Computed values

Ba1 Pd1 Si1 (P2_13, No. 198) by r2SCAN → volume 25.1 Å³ per atom
La1 Nb1 O8 Th2 (I-42m, No. 121) by HSE06 → calculated least direct gap 5.41 eV
Ag13 N11 Ta12(0001) surface (P-6m2, No. 187) by PET-MAD, on structures that it relaxed and DFT didn't (remark: on the second side of (0001), next to Ag) → barrier to splitting gaseous H2O by a learned potential, which relaxed the structures 1.31 eV, barrier to splitting adsorbed H2O by a learned potential, which relaxed the structures 1.57 eV, transition-state energy for splitting H2O by a learned potential, which relaxed the structures 1.31 eV, energy of H2O's fragments side by side by a learned potential, which relaxed the structures 0.68 eV
As2 B7 Be1 Cr1 O32 V5 (P2, No. 3) by HSE06 → calculated band gap 3.44 eV